First-principles data

| formula | space group | system | functional | result |
|---|---|---|---|---|
| Co1 Pt1 Se4 | P2/m | sheet, 3 layers | optPBE-vdW | work function φ 5.69 eV |
| Ir7 Rh3 | C2/m | (010) slab, 7.6 Å film | HSE06 hybrid DFT | N(E) within ~0.2 eV of EF 1.277 states/eV per atom |